Computed values

- Ti5Au6Zn [No. 71]: DFT-r2SCAN energy of formation -0.40 eV/atom